We ran r²SCAN on SnGeSi₄O₁₂ (C222, no. 21) and found that its mean atomic volume is 15.3 Å³ per atom.
When Cu3VSe4 (P-43m) is calculated with DFT-LDA, the mean atomic volume is 20.1 Å³ per atom.
When SiGe (P3̄m1, no. 164) is calculated with MACE-MPA-0 (machine-learned potential), the mean atomic volume is 21.9 Å³ per atom.
When Hf₂ZrSnO₈ (Pm, no. 6) is calculated with DFT-LDA, the mean atomic volume is 10.8 Å³ per atom.